Computed values

Compound, Space group, Case, Method, Result
ordered Sn₀.₅Ge₀.₅O₂, Cmmm, "(001) biaxial strain, ε = +1%", PBEsol, volume per atom 10.9 Å³/atom
YGaP₂ (yttrium gallium phosphide), P-4m2, -, revPBE, conduction-band effective mass 0.40 mₑ